DFT results

Q: What does LAK on r2SCAN geometries give for a Ga atom (bonded to 4 O; to 5 O without the defect; 2.29 Å from the defect) at an O vacancy (charge +2; the missing O was bonded to 1 In, 1 Ga and 1 Zn; nearest metals Zn at 2.0 Å, Ga at 2.3 Å, In at 2.5 Å, Ga at 3.1 Å and Ga at 3.3 Å) in InGaZnO₄ in the amorphous state (remark: such values missed their lab check; a learned potential made the glass)?
A: The quadrupole coupling C_Q of ⁷¹Ga is 11.0 MHz.

Q: What does r2SCAN+rVV10 give for Co_2 supported on α-cristobalite SiO₂(101) with Si-CH₃ groups at a coverage of 4.9 nm⁻² (most stable structure located, not reacted with the substrate) (remark: this method missed its lab check; rests on an intact structure that is metastable against reacting with the surface; the reference is hcp Co, though this method puts fcc lower)?
A: The energy per atom relative to the bulk metal is 3.42 eV.

Q: What does HSE06-D3//r2SCAN+rVV10 give for H₂O adsorbed on F-terminated Si(100)-(2×1) with one F per dimer atom (adsorbed as the whole molecule, 0.85 per square nanometre) (remark: not checked against measurements)?
A: The adsorption energy (negative if bound) is -0.52 eV.

Task: estimate the r2SCAN+rVV10 result for a substrate-free HfO₂ film with a thickness of 6 cation layers, cut parallel to the (001) plane of the polar Pca21 crystal (polar axis c, each side gains 1 NH₃ for every 26 Å² cell, face names follow the film's polarization when cut) (remark: not checked against measurements; the film left that phase as it relaxed, and what it became depends on the search).
Answer: mean bond length of NH3 bound to 1 cation (at the polarization's positive face) 2.30 Å, mean Bader charge of NH3 bound to 1 cation (at the polarization's positive face) 0.08 e, mean bond length of O bound to 2 cations (at the polarization's positive face) 1.98 Å, mean Bader charge of O bound to 2 cations (at the polarization's positive face) -1.25 e, mean bond length of O bound to 4 cations (at the polarization's positive face) 2.20 Å and mean Bader charge of O bound to 4 cations (at the polarization's positive face) -1.37 e